| Crystal | Symmetry | System | Functional | Remark | A_iso(³¹P) [MHz] | Axial hyperfine parameter b of phosphorus-31 (with A∥ = a + 2b) [MHz] |
|---|---|---|---|---|---|---|
| zinc-blende InP | F-43m | P-C pair (P(In)–C(P)), charge 0, spin 1/2, about Cs symmetry, nucleus: P with 1 C at 1.79 Å and 2 P at 2.37 to 2.38 Å, part of the defect, 2.6 Å from the atom with the most spin | DD-PBE0 on HSE06 geometries | the isotropic part lacks core polarization | 2146 | 35.4 |